crystal	space group	functional	theoretical band gap [eV]
V7CrO8	C2/m, no. 12	r2SCAN+U	1.5
PbBrF (lead fluorobromide)	P4/nmm, no. 129	r2SCAN	3.0